{"formula": "NbTa4Mo4", "sg": "Imm2", "xc": "hybrid DFT (HSE06)", "atomic volume [Å³ per atom]": 16.7}
{"formula": "U2N2Te", "sg": "No. 139", "case": "(101) surface, 3.7 Å thick film", "xc": "PBEsol+D3(BJ)-ATM", "mean density of states in a window of roughly ±0.2 eV centred on EF [states/eV per atom]": 2.321, "spin polarisation of the electronic states near the Fermi level [%]": 98.94, "maximum local spin moment [μ_B]": 1.445}
{"formula": "CsKNa2Te2", "sg": "No. 164", "case": "(10-10) surface, 13.9 Å thick film", "xc": "HSE12", "calculated energy band gap [eV]": 2.21}
{"formula": "copper antimony disulfide (CuSbS2)", "sg": "No. 15", "case": "(110) surface, 9.8 Å thick film", "xc": "DFT (r2SCAN)", "VBM depth below vacuum [eV]": 4.87, "lab value": "CuSbS2 (phase not stated): ionisation energy 4.98 eV (surface cleaned in vacuo, thermally treated, XPS)"}
{"formula": "CaPS3", "sg": "No. 148", "case": "freestanding sheet, thickness of 2 layers", "xc": "DFT-LDA", "E_vac − E_CBM [eV]": 4.33}
{"formula": "Ba3Sr3AgZn2", "sg": "P31m", "case": "In substituting for Zn, 1 in 6", "xc": "DFT (PBEsol)", "lattice parameter along the a axis [angstrom]": 8.677, "lattice constant c [angstrom]": 5.268, "average of the 9 shortest interatomic distances from the doping site [angstrom]": 3.583, "change in cell volume per atom [%]": 1.149}
{"formula": "Al4GaN3As2", "sg": "No. 1", "xc": "PET-MAD-S 1.6 (machine-learned potential)", "vL (polycrystal) [km s⁻¹]": 7.422, "vt (polycrystal) [km s⁻¹]": 4.235, "Debye characteristic temperature from elastic data [K]": 574.5}
{"formula": "Na2PtSe2", "sg": "Cmc21", "xc": "DFT (PBEsol)", "arithmetic mean of the Voigt and Reuss shear moduli [GPa]": 14.01, "Hill-averaged Young's modulus [GPa]": 37.13, "Poisson's ratio νH in the Hill approximation": 0.325, "vL (polycrystal) [km s⁻¹]": 3.012, "vt (polycrystal) [km s⁻¹]": 1.535, "Debye characteristic temperature from elastic data [K]": 182.0}
{"formula": "FeCoNi4", "sg": "No. 25", "case": "(110) surface, 8.0 Å thick film", "xc": "r²SCAN+rVV10", "mean density of states in a window of roughly ±0.2 eV centred on EF [states/eV per atom]": 0.866, "spin polarisation of the electronic states near the Fermi level [%]": -65.51, "maximum local spin moment [μ_B]": 3.203}
{"formula": "K2PdF3Br", "sg": "No. 38", "xc": "DFT (r2SCAN)", "remark": "doubtful", "directionally averaged hole effective mass (harmonic mean) [m_0]": 1.612}
{"formula": "Cr3Pt2Au3", "sg": "No. 65", "xc": "DFT (PBEsol)", "remark": "not the ground state; doubtful: it relaxed to a cell whose proportions differ from the given one's by over 8%", "Cr3Pt5–Cr3Au5 mixing energy (Cmmm endmembers as reference) [meV/atom]": 94.70, "Poisson's ratio νH in the Hill approximation": 0.343, "vL (polycrystal) [km s⁻¹]": 3.896, "vt (polycrystal) [km s⁻¹]": 1.906, "Debye characteristic temperature from elastic data [K]": 256.2}
{"formula": "Ba5SnS6", "sg": "No. 12", "case": "(010) surface, 19.9 Å thick film", "xc": "hybrid DFT (HSE06)", "mean nearest-neighbour (NN) spacing [angstrom]": 3.004, "film thickness (nucleus to nucleus) [angstrom]": 17.73, "minimum interatomic distance [angstrom]": 2.664}